At the PET-MAD, on structures that it relaxed and DFT didn't level, CuGe2N3 (110) (Cmc2_1) (remark: on (110), with the saddle 1.41 eV below the gas) shows an activation energy for dissociative chemisorption of NH3(g) (ML potential energies and geometries) of 0.00 eV. At the PET-MAD, on structures that it relaxed and DFT didn't level, scandium monosulfide (10-10) (P6_3/mmc) (remark: on (10−10), with the saddle 0.34 eV below the gas) shows an activation energy for dissociative chemisorption of NH3(g) (ML potential energies and geometries) of 0.00 eV. At the PET-MAD, on structures that it relaxed and DFT didn't level, Ba4ZnO (110) (Cmcm) (remark: on (110), next to Ba) shows an activation energy for dissociative chemisorption of NH3(g) (ML potential energies and geometries) of 0.32 eV, a dissociation barrier of adsorbed NH3 (MLIP, on MLIP-relaxed structures) of 1.02 eV and an energy of the NH3 dissociation transition state, optimised and evaluated with a machine-learned interatomic potential of 0.32 eV. According to PET-MAD, on structures that it relaxed and DFT didn't, ScSn3 (100) (Cmcm) (remark: on the ScSn2 side of (100), with the saddle 0.58 eV below the gas) has an activation energy for dissociative chemisorption of NH3(g) (ML potential energies and geometries) of 0.00 eV.